r2SCAN predicts that a configurationally random alloy of Pt<sub>0.25</sub>Rh<sub>0.75</sub> (space group No. 225) has a mixing enthalpy ΔH<sub>mix</sub> of -16.4 meV per atom, a regular solution parameter Ω of -0.088 eV per shared site, a density of 14.83 g cm⁻³ and an excess volume over the linear Vegard interpolation between end members of 0.0 %.